First-principles data

When Si2GeSn in P3m1, no. 156 (under uniaxial strain of +1.6% in the [11-20] direction) is calculated with GFN1-xTB (tight binding), the strain energy is 1.355 meV atom⁻¹ and the σ_uniaxial (tensile > 0) is 1.115 GPa. When orthorhombic tridymite (SiO2) in C222_1, no. 20 (under uniaxial strain of +1.5% in the [100] direction) is calculated with WC, the strain energy is 0.599 meV atom⁻¹ and the σ_uniaxial (tensile > 0) is 0.909 GPa.